DFT results

Formula & Symmetry & System & Method & Remark & Result \\
\hline
beta-Si3N4 & P63/m & Al on Si's site next to C on Si's site, net spin 0 μB at charge -1 and 1 μB at charge -2 & DFT-HSE06 & the pair isn't bound at some charges; from an extrapolated curve; such barriers missed their lab check, and real ones can be far lower & Marcus electron-capture barrier, q = -1 0.04 eV; Marcus barrier height for hole trapping at the defect with charge -2 1.23 eV \\
Si2N2O & Cmc21 & Sc on Si's site, net spin 2 μB at charge +1 and 1 μB at charge 0 & HISS & from an extrapolated curve; such barriers missed their lab check, and real ones can be far lower & Marcus barrier height for hole trapping at the defect with charge 0 0.08 eV \\
anatase (titanium dioxide) & - & Zn$_{Ti}$, net spin moment: 1 μB for charge -1, 0 μB for charge -2 & DFT-r2SCAN & one charge is never the lowest (negative U); from an extrapolated curve; such barriers missed their lab check, and real ones can be far lower & Marcus electron-capture barrier, q = -1 0.30 eV \\
α-quartz silica & #154 & Vac$_{Si}$-H$_{i}$ associate, net spin moment: 0 μB for charge -1, 1 μB for charge -2 & DFT-HSE06 & a lower electronic state was found; one charge is never the lowest (negative U); other motions may carry the capture; one vibration describes it poorly; from an extrapolated curve; such barriers missed their lab check, and real ones can be far lower & Marcus barrier height for hole trapping at the defect with charge -2 0.02 eV \\
monoclinic zirconium dioxide & - & C$_{O}$, oxygen site having 3 zirconium neighbours, mean distance 2.09 Å, excess of spin-up over spin-down worth 1 μB at charge +5 and 0 μB at charge +4, charge +4 relaxed to a metastable form & DD-r²SCAN & it has rearranged away from the named sites; one charge is never the lowest (negative U); such barriers missed their lab check, and real ones can be far lower & Marcus electron-capture barrier, q = +5 0.20 eV \\
silicon (Si) & - & Au$_{Si}$-S$_{Si}$ associate, net spin moment: 1 μB for charge 0, 0 μB for charge -1 & DFT-r2SCAN & from an extrapolated curve; such barriers missed their lab check, and real ones can be far lower & Marcus electron-capture barrier, q = 0 0.03 eV; hole capture barrier E$_b$ (classical, CCD, initial charge state q = -1) 0.90 eV; Marcus barrier height for hole trapping at the defect with charge -1 0.99 eV \\
gallium phosphide (GaP) & - & Vac$_{Ga}$, net spin moment: 3 μB for charge 0, 2 μB for charge -1 & DFT-r2SCAN & the spin is unsure; the carrier changes its orbital on the way; such barriers missed their lab check, and real ones can be far lower & Marcus electron-capture barrier, q = 0 2.23 eV; Marcus barrier height for hole trapping at the defect with charge -1 0.01 eV \\
monoclinic HfO2 & P21/c & N on O's site next to N on O's site, on the O site with 4 Hf neighbours at a mean 2.20 Å and the O site with 4 Hf neighbours at a mean 2.20 Å, net spin 1 μB at charge -1 and 0 μB at charge -2, in a metastable form at charge -2 & DFT-r2SCAN & one charge is never the lowest (negative U); the pair isn't bound at some charges; the host also self-traps holes; such barriers missed their lab check, and real ones can be far lower & Marcus barrier height for hole trapping at the defect with charge -2 0.04 eV \\
HZO (HfZrO$_4$) & #7 & Vac$_{O}$-Vac$_{Zr}$ associate, O site, 1 Hf + 2 Zr neighbours at a mean 2.11 Å, net moment 0 μB at charge 0 and 1 μB at charge -1 & DFT-r2SCAN & one charge is never the lowest (negative U); the carrier changes its orbital on the way; the host also self-traps holes; from an extrapolated curve; such barriers missed their lab check, and real ones can be far lower & Marcus barrier height for hole trapping at the defect with charge -1 0.72 eV \\
gallium arsenide (GaAs) & - & Na$_{Ga}$, net spin moment: 0 μB for charge 0, 1 μB for charge -1 & DFT-HSE06 & the spin is unsure; may be a broken-symmetry spin state; other motions may carry the capture; from an extrapolated curve; such barriers missed their lab check, and real ones can be far lower & Marcus electron-capture barrier, q = 0 1.11 eV \\
α-Al2O3 & R-3c & As on Al's site, net spin 0 μB at charge -2 and 1 μB at charge -3 & DFT-r2SCAN & one charge is never the lowest (negative U); from an extrapolated curve; such barriers missed their lab check, and real ones can be far lower & Marcus electron-capture barrier, q = -2 0.38 eV \\
bixbyite indium(III) oxide & - & Se$_{O}$, net spin moment: 0 μB for charge +4, 1 μB for charge +3 & DFT-HSE06 & it has rearranged away from the named sites; one charge is never the lowest (negative U); the host also self-traps holes; from an extrapolated curve; such barriers missed their lab check, and real ones can be far lower & Marcus barrier height for hole trapping at the defect with charge +3 0.00 eV \\
4H-silicon carbide & #186 & Ge$_{Si}$-Vac$_{Si}$ associate, at two h-type Si lattice sites, spin moment 3 μB in the -1 charge state and 2 μB in the -2 charge state, the -2 state being metastable rather than the lowest-energy form & DFT-HSE06 & the spin is unsure; the pair isn't bound at some charges; such barriers missed their lab check, and real ones can be far lower & Marcus electron-capture barrier, q = -1 0.07 eV \\
gallium nitride (GaN) & - & Al$_{Ga}$-Be$_{Ga}$ associate, net spin moment: 1 μB for charge 0, 0 μB for charge -1 & DFT-r2SCAN & one charge would lose its carrier to a band; from an extrapolated curve; such barriers missed their lab check, and real ones can be far lower & Marcus electron-capture barrier, q = 0 0.89 eV; hole capture barrier E$_b$ (classical, CCD, initial charge state q = -1) 0.19 eV; Marcus barrier height for hole trapping at the defect with charge -1 0.21 eV \\
β-gallium(III) oxide & #12 & Vac$_{Ga}$-H$_{i}$ associate, 4-coordinate Ga site, mean Ga–O bond length 1.84 Å, spin-only moments 2 μB (charge +2) and 1 μB (charge +1) & HISS & the same atoms are lower as another defect; the carrier changes its orbital on the way; one vibration describes it poorly; the host also self-traps holes; such barriers missed their lab check, and real ones can be far lower & Marcus barrier height for hole trapping at the defect with charge +1 0.04 eV \\
hexagonal lanthana & #164 & vanadium replacing La, net spin moment: 1 μB for charge +1, 2 μB for charge 0 & DD-r²SCAN & the host also self-traps holes; such barriers missed their lab check, and real ones can be far lower & Marcus barrier height for hole trapping at the defect with charge 0 0.56 eV \\
wurtzite AlN & P63mc & interstitial N, net spin 0 μB at charge +3 and 1 μB at charge +2 & DFT-HSE06 & the carrier changes its orbital on the way; such barriers missed their lab check, and real ones can be far lower & Marcus barrier height for hole trapping at the defect with charge +2 0.28 eV \\
cubic diamond (carbon) & - & Be$_{C}$-H$_{i}$ associate, net spin moment: 1 μB for charge 0, 0 μB for charge -1 & DFT-HSE06 & the carrier changes its orbital on the way; such barriers missed their lab check, and real ones can be far lower & Marcus barrier height for hole trapping at the defect with charge -1 0.20 eV \\
magnesium oxide (MgO) & - & C$_{O}$, net spin moment: 0 μB for charge +6, 1 μB for charge +5 & HISS & it has rearranged away from the named sites; one charge is never the lowest (negative U); an unsure charge correction; such barriers missed their lab check, and real ones can be far lower & Marcus electron-capture barrier, q = +6 2.31 eV; hole capture barrier E$_b$ (classical, CCD, initial charge state q = +5) 0.40 eV; Marcus barrier height for hole trapping at the defect with charge +5 0.35 eV \\